Simulation summary

crystal, space group, system, method, result
RaSr2Br6, P-3m1, -, DFT-HSE06, computed band gap 5.3 eV
tetragonal BeK2SnTe4, I-42m, spin polarisation off, DFT-r2SCAN, density 4.54 g/cm³
ThCr2Si2-type As2BaNi2, -, -, DFT-PBE, net magnetic moment 0.0 μB/atom
rhombohedral GeInTe3, R-3, -, r2SCAN+rVV10, density 5.95 g/cm³; energy above competing phases -39 meV/atom; cohesive energy 3.11 eV/atom